BuNH2 adsorbed on TiN(111), with a full layer of O in the places of the next N, coverage 1.08 × 10¹⁴ cm⁻², molecular state
functional: vdW-DF2
remark: an idealized termination; a bond of the surface opens
shortest N(adsorbate)-Ti(surface) bond length: 2.19 Å